Calculated properties

Formula, System, Theory, Remark, ⁷¹Ga C_Q [MHz]
"a-InGaZnO₄ (low density, 5.24 g/cc)", "Ga atom (bonded to 4 O; 2.91 Å from the defect) at an O vacancy holding one H (charge -1; as H on metal; the missing O was bonded to 2 Ga and 1 Zn; nearest metals Zn at 1.5 Å, Ga at 1.7 Å, Ga at 2.1 Å, In at 3.3 Å and In at 3.8 Å)", LAK on r²SCAN geometries, "such values missed their lab check; a learned potential made the glass; metals trap two of the electrons, and in HSE06 such forms are almost never as stable as charge +1", -17.3